Calculated properties

compound, space group, case, theory, remark, result
gaseous NiF(iPr-amd), -, "name: (N,N'-diisopropylacetamidinato)fluoronickel", B2GP-PLYP-D3(BJ)//ωB97X-D3(BJ), not checked against measurements; an electronic state is unsure, vertical ionisation energy (VIE) 7.92 eV; VDE (anion) 1.85 eV
hydroxyl-covered monoclinic ZrO2(-111) with a bridging OH density of 4.5 × 10¹⁴ cm⁻², -, "Si atom (bonded to 3 O and C) of intact adsorbed (3-aminopropyl)triethoxysilane, surface coverage 0.75 nm⁻²", PBEsol ΔSCF on r²SCAN+rVV10 geometries, not checked against measurements; a bond of the surface opens, core-level Si 2p3/2 binding-energy shift (relative to Si bonded to 3 O and C in gaseous APTES) 0.21 eV
amorphous Ga-Zn-O with Ga:Zn = 2:1, -, "O atom (bonded to 2 Ga and 1 Zn; 2.91 Å from the defect) at an O vacancy holding one H (charge -1; as H on metal; the missing O was bonded to 2 Ga and 1 Zn; nearest metals Ga at 1.8 Å, Ga at 1.9 Å, Ga at 3.1 Å, Ga at 3.1 Å and Zn at 3.3 Å)", HSE06 on r²SCAN geometries, such values missed their lab check; a learned potential made the glass; metals trap two of the electrons, electric quadrupole coupling constant C_Q of the O-17 nucleus 3.12 MHz
(0001)-oriented wurtzite Al0.67Sc0.33N between shorted (110)-oriented molybdenum electrodes, -, "8 cation planes thick, ordered alloy with zigzag chains of the rarer cation, bcc Mo strained to fit the film, single domain, with 1/3 F added for each outermost cation at its top interface, polarized away from the top interface, at the interface that the polarization points away from", r²SCAN+rVV10, not checked against measurements; an interface reacted, distance between the film's outermost cation plane and the first electrode plane 2.62 Å; corrugation of the electrode plane nearest the film 0.19 Å; net Bader charge on the half of the electrode adjacent to the interface 4.81 e/nm²; ⟨q_Bader⟩ of the film's outermost F atoms -0.89 e; ⟨q_Bader⟩ of the film's outermost N atoms -1.89 e; maximum vertical offset Δz of the film's F from its outermost cations (positive toward the electrode) -0.30 Å
amorphous oxide with a metal composition of In:Ga:Zn = 3:2:1, -, "O atom (of a hydroxyl; neighbours Ga at 1.87 Å (which has 4 O), In at 2.18 Å (6 O); H at 1.028 Å; 1.03 Å from the defect) at interstitial H (charge +1; as a hydroxyl; nearest metals Ga at 2.3 Å, Zn at 2.5 Å, Ga at 2.7 Å, In at 2.7 Å and Ga at 3.0 Å), 1 eV smearing, energy calibration from the experimental ZnO peak position", LAK with a full core hole on r²SCAN geometries, not checked against measurements; a learned potential made the glass, oxygen K-edge photoabsorption cross section at peak 1 of 2 0.81 Mb; cross section at the 2nd of 2 maxima in the O K-edge NEXAFS 1.58 Mb
amorphous oxide with a metal composition of In:Ga:Zn = 3:1:1, -, "O atom (bonded to 2 In and 1 Ga; 4.00 Å from the defect) at an O vacancy holding one H (charge +1; as H on metal; the missing O was bonded to 3 In; nearest metals In at 2.0 Å, In at 2.1 Å, In at 2.3 Å, Zn at 2.8 Å and Ga at 3.3 Å)", HSE06 on r²SCAN geometries, such values missed their lab check; a learned potential made the glass; includes a lasting rearrangement of the glass, electric quadrupole coupling constant C_Q of the O-17 nucleus 5.48 MHz
bare GaAs(110), -, "surface As atom (bonded to 3 Ga, and to Ga of the adsorbate; 0.2 Å below the adsorbate-free surface's top heavy atom; one of 2 alike) beside reacted GaEt3 (split into C4H10Ga (on As) and C2H5 (on Ga)), coverage 0.74 per nm²", PBEsol ΔSCF on r²SCAN+rVV10 geometries, "its lab check passed, but had no case like this; other products may be lower", As 3d5/2 core-level shift with respect to the substrate line -0.02 eV
non-crystalline SiBCN with 8 atom % H (represented by Si28B24N54C8H10), -, "reaction Si-N + CH3OH → Si-OCH3 + H-N of one molecule with one Si-N bond, at one 1.77 Å bond picked for a low transition state, with the attacked Si bonded to 3 N and 1 C, and the leaving N to 1 H, 1 B and 1 Si at angles of 108° and 146° to the bond, at the transition state", r²SCAN+rVV10, the glass is a bond-switching model; other bonds change too, imaginary wavenumber ν̃‡ with the spectator glass atoms fixed 42 cm⁻¹; distance between the attacked Si and the leaving N 2.76 Å; distance between the attacked Si and the O of the molecule 1.83 Å; internuclear distance r from the transferred H to the O of the attacking molecule 0.98 Å; N(leaving)–H(transferred) distance 2.78 Å
cubic diamond (C), -, "S_C-S_C complex, charge -1, spin 1/2, about Cs symmetry, nucleus: C with 3 C at 1.52 to 1.55 Å and 1 S at 2.10 Å, 2.1 Å from the atom with the most spin", r²SCAN on HSE06 geometries, in a test radical the isotropic part was over 25% off the all-electron value, isotropic HFCC for ¹³C 84.0 MHz; anisotropic ¹³C HFC A_aniso (A∥ = A_iso + 2A_aniso) 12.7 MHz
zincblende InP, F-43m, "Si_In-O_P complex, charge +1, spin 1/2, about Cs symmetry, nucleus: In with 4 P at 2.55 to 2.57 Å, 4.16 Å from the atom with the most spin, mean of 2 alike", r²SCAN on HSE06 geometries, this charge is never the stable one, ∫(ρ↑ − ρ↓) dV over the atom's Voronoi cell 0.013 electrons
HfZrO4, Pc, "La on Hf's site next to N on O's site, polar orthorhombic phase, Hf and Zr in alternate (001) planes, charge +2, at a 4-fold site of O, C1 symmetry, local vibrational mode: the highest of 2", PBEsol at r²SCAN's lattice, "its lab check passed, but had no case like this", harmonic wavenumber 956 cm⁻¹
H-passivated Si(100)-2×1 surface made up of H–Si–Si–H dimers, -, "band of the antisymmetric C-H stretch of CH3 bonded to C (4 modes per cell) at the reacting site after the step Si-H* + Hf(MeCp)2Me(OMe) → Si-Hf(MeCp)2(OMe)* + CH4, 1.2 nm² supercell", DFT-PBEsol, not checked against measurements; the product may have lower forms, per-cell infrared absorption intensity for light polarized normal to the surface 4.3 km/mol
alpha-quartz SiO2, P3221, "Mg on Si's site next to a vacancy of O, net spin 0 μB at charge 0 and 1 μB at charge -1, in a metastable form at charge 0", DD-r²SCAN, it has rearranged away from the named sites; such values missed their lab check, "reorganization energy in charge state 0, from the optimized geometry of charge state -1 2.60 eV; reorganization energy in charge state -1, from the optimized geometry of charge state 0 3.13 eV"
the gas-phase oxidative addition Ru(CH2CHCHCH2)(CO)2 + H2O → RuH(CH2CHCHCH2)(OH)(CO)2, -, -, transition-state theory with Eckart tunneling on ωB97M-V//ωB97X-D3(BJ), "this method missed its lab check on rates; part of the path wasn't followed, so the barrier may be higher; may be far slower at low pressure", log10 of the ratio of reaction rate to collision rate at 100 °C in the high-pressure limit -18.0; log10 of the ratio of reaction rate to collision rate at 200 °C in the high-pressure limit -15.2; log10 of the ratio of reaction rate to collision rate at 300 °C in the high-pressure limit -13.4; log10 of the ratio of reaction rate to collision rate at 400 °C in the high-pressure limit -12.0
amorphous In-Ga oxide (In:Ga = 1:1), -, "O atom (bonded to 2 In and 1 Ga; 2.55 Å from the defect) at an O vacancy holding two H (charge 0; as two H on metals; the missing O was bonded to 2 In and 1 Ga; nearest metals Ga at 1.7 Å, In at 2.2 Å, In at 2.2 Å, In at 3.6 Å and Ga at 3.7 Å)", DFT-r2SCAN, such values missed their lab check; a learned potential made the glass, electric quadrupole coupling constant C_Q of the O-17 nucleus 5.82 MHz; asymmetry parameter η of the electric field gradient tensor 0.27
clean Mo(110), -, "band of the rock of CH3 bonded to C (mixed with the wag of CH2 bonded to C and Zn; the 4th highest in wavenumber of 5 such; 2 modes per cell) at the reacting site after the step ZnEt2 → ZnEt* + Et*, 1.1 nm² supercell", r²SCAN+rVV10, the product may have lower forms, relative weight of the specified vibration in the band 63 %
"Ge(111), with one H on each top Ge atom", -, "etch step (*Ge)GeH2F → *GeH + GeHF(g) (GeHF leaving), 1.25 nm² cell", transition-state theory on RPBE//r²SCAN+rVV10, r2SCAN+rVV10 missed its lab check on barriers, log10(k/s⁻¹) for barrier crossing at 25 °C -11.9; log10(k/s⁻¹) for barrier crossing at 250 °C -1.2; log10(k/s⁻¹) for barrier crossing at 600 °C 4.5
individual Ta atom on the (0001) surface of Re, -, -, transition-state theory on RPBE, "the same calculation in r2SCAN+rVV10 missed its lab check on barriers; the prefactor is assumed, and may be tenfold off", "surface-diffusion hop rate per path, lowest-barrier direction, 25 °C 6.9e+08 s⁻¹; surface-diffusion hop rate per path, lowest-barrier direction, 100 °C 5.4e+09 s⁻¹; surface-diffusion hop rate per path, lowest-barrier direction, 250 °C 6.1e+10 s⁻¹; surface-diffusion hop rate per path, lowest-barrier direction, 400 °C 2.5e+11 s⁻¹"
Zn-for-Ta substitution in amorphous Ru50Ta50, -, mean value over the sites sampled, DFT-r2SCAN, this method missed its lab check; a learned potential made the glass; only 2 sites gave a value; sites were chosen for an easy hop of the host's atom, activation energy of the vacancy hop relative to that of Ta itself (difference in barriers minus vacancy binding) -0.62 eV
a parallel bilayer of CdCl2 on HfSe2 in AbC CaB stacking, -, "sites lettered from the bottom, anions in capitals, strained to a common lattice", optB86b-vdW, not checked against measurements; sensitive to the choice of valence shells, total energy relative to the AbC AbC-stacked bilayer 67.23 meV per unit cell; d_int (distance between the layers' facing atomic planes) 3.634 Å
Si_Hf–V_O pair at the 180° domain wall lying in the (100) plane of the polar o-phase (Pca2₁) of Hf0.5Zr0.5O2, -, "tetragonal pattern flipped across the wall, polar layers aligned, layered cation order alternating along c, q = 0, sites (0, 0, 0) and (0.25, -0.25, 0.25) in the non-polar parent cell, 3-coordinated O site, 51 Å² of wall per defect, O passing through the cation plane as the wall moves", PBEsol on r²SCAN+rVV10 geometries, not checked against measurements; the defect partly reverses its neighbours; the wall slides freely from some places; an upper bound, "maximum cumulative energy rise as the domain wall passes the defect, easier direction 1.111 eV; maximum cumulative energy rise as the domain wall passes the defect, harder direction 1.215 eV"
reaction Rh(EtCp)(cod)* + O* → Rh(EtCp)* + cyclo[CH(O)CH2CH2CHCHCH2CH2CH]* on Rh(211), -, "cod: 1,5-cyclooctadiene", harmonic transition-state theory on optB88-vdW//rev-vdW-DF2, "the same calculation in rev-vdW-DF2 missed its lab check on barriers; an adsorbate's ring lies on the surface, and has nearly left its metal; the barrier may be far too high, as the path may not begin at the reactant's lowest pose; only an estimate, as no saddle converged", "log10 of the forward rate constant in site⁻¹ s⁻¹ at 200 °C and unit coverages -9.8; log10 of the forward rate constant in site⁻¹ s⁻¹ at 300 °C and unit coverages -6.0; log10 of the forward rate constant in site⁻¹ s⁻¹ at 400 °C and unit coverages -3.3; log10 of the reverse rate constant in s⁻¹ at 300 °C, per site at unit coverages -12.8"
Al(dmap) adsorbed on Al/Ni-terminated NiAl(110) precovered with 3.2 Al(CH3) per nm², -, "0.94 nm² cell, dmap: 1-dimethylamino-2-propoxide", r²SCAN+rVV10//rev-vdW-DF2, the same calculation in rev-vdW-DF2 missed its lab check on clean surfaces, "E_form (ref. Al(s), CH4(g), H2O(g), NH3(g), H2(g)) 2.17 eV; change in adsorption energy relative to the clean surface (positive = weaker binding) -0.09 eV"
Nb4N3, I4/mmm, "solute Ga atoms, chemical-potential range limited by precipitation of the pure elements or by vacancies forming spontaneously, without other compounds as competing phases", optB86b-vdW on r²SCAN geometries, the same calculation in r2SCAN missed its lab check, "activation energy for Nb-vacancy-mediated diffusion at equilibrium under Nb-rich conditions, referenced to the most stable site 5.22 eV; activation energy for Nb-vacancy-mediated diffusion at equilibrium under N-rich conditions, referenced to the most stable site 3.21 eV"